First-principles data

Within DFT-PBEsol, NbTaLa2O8 (space group P2, #3) is found to have an average nearest-neighbor distance around La (CN = 8) of 2.486 angstrom.